Calculated properties

crystal & symmetry & case & functional & computed bandgap energy [eV] \\
\hline
TiW$_{2}$HfO$_{8}$ (010) & Cmmm, orthorhombic & 10.3 Å thick film & r2SCAN & 0.0 \\